First-principles data

Task: estimate the harmonic phonons in HSE06 (with PBEsol+U's Born charges) result for rhombohedral IrSr₄O₆ (R3̄c) (element: Sr).
Answer: HSE06 rms displacement of Sr along one axis at 0 K 0.0396 Å and HSE06 rms displacement of Sr along one axis at 298 K 0.083 Å

Task: estimate the harmonic phonons in HSE06 (as a correction to r²SCAN's, with PBEsol+U's Born charges) result for orthorhombic Fe₂SrO₄ (Pnma) (element: Sr).
Answer: HSE06 rms displacement of Sr along one axis at 0 K 0.0366 Å and HSE06 rms displacement of Sr along one axis at 298 K 0.069 Å

Q: What does harmonic phonons in HSE06 (as a correction to r²SCAN's) give for cubic SrGeO₃ (Pm3̄m) (element: Sr)?
A: The HSE06 rms displacement of Sr along one axis at 0 K is 0.0371 Å and the HSE06 rms displacement of Sr along one axis at 298 K is 0.068 Å.